At the hybrid DFT (HSE06) level, a nitrogen vacancy defect (Vac_N) in beta-N4Si3 (in its lowest form at each charge) (remark: not checked against measurements) shows an ε(+/0) − Ev of 2.85 eV, a linear pressure coefficient of ε(+1/0) − E_VBM of 5 meV/GPa and a d(EC − ET)/dp, +1/0 level of 9 meV/GPa.

According to DD-r2SCAN, silicon at the nitrogen position (Si_N) in AlN (net spin 1 μB at charge +4 and 2 μB at charge +3) (remark: it has rearranged away from the named sites; one charge is never the lowest (negative U); an unsure charge correction) has an ε(4+/3+) − Ev of 1.52 eV and an Ec − ε(4+/3+) of 5.13 eV.

According to DFT (r2SCAN), arsenic at the oxygen position (As_O) in monoclinic HfO2 (space group P21/c) (on the O site with 4 Hf neighbours at a mean 2.20 Å, net spin 0 μB at charge +5 and 1 μB at charge +4, in a metastable form at charge +5) (remark: it has rearranged away from the named sites; one charge is never the lowest (negative U); an unsure charge correction; this method missed its lab check) has an ε(5+/4+) − Ev of 0.71 eV and an Ec − ε(5+/4+) of 3.87 eV.

At the DFT (r2SCAN) level, a carbon vacancy defect paired with boron at the carbon position (Vac_C–B_C) in 3C-CSi (in its lowest form at each charge) (remark: one charge would lose its carrier to a band; not checked against measurements) shows an ε(0/-) − Ev of 1.74 eV, a linear pressure coefficient of ε(0/-1) − E_VBM of -4 meV/GPa and a d(EC − ET)/dp, 0/-1 level of 1 meV/GPa.

At the hybrid DFT (HSE06) level, niobium at the molybdenum position (Nb_Mo) in 2H-MoTe2 (remark: may be too deep; less sure for a partly filled d or f shell; this method missed its lab check) shows an ε(0/-) − Ev of 0.19 eV and an Ec − ε(0/-) of 1.02 eV.

According to hybrid DFT (HSE06), carbon at the oxygen position (C_O) in β-Ga2O3 (on the O site with 3 Ga neighbours at a mean 1.87 Å, net spin 1 μB at charge +1 and 0 μB at charge 0) (remark: one charge is never the lowest (negative U)) has an ε(+/0) − Ev of 1.90 eV and an Ec − ε(+/0) of 2.30 eV.

At the dielectric-dependent range-separated hybrid r2SCAN level, S vacancy in freestanding monolayer 2H-MoS2 (remark: such values missed their lab check) shows an ε(+/0) − Ev of 0.13 eV, an Ec − ε(+/0) of 2.62 eV, a vacuum-aligned ε(+1/0) of -6.52 eV, an ε(0/-) − Ev of 2.06 eV, an Ec − ε(0/-) of 0.69 eV and a vacuum-aligned ε(0/-1) of -4.60 eV.

According to hybrid DFT (HSE06), carbon at the hafnium position (C_Hf) in HfO4Zr (space group P-1) (an ordered alloy) (remark: a charge may not be stable; the host's gap may be too narrow) has an ε(0/-) − Ev of 4.72 eV, an Ec − ε(0/-) of 0.73 eV, an ε(-/2-) − Ev of 4.75 eV and an Ec − ε(-/2-) of 0.70 eV.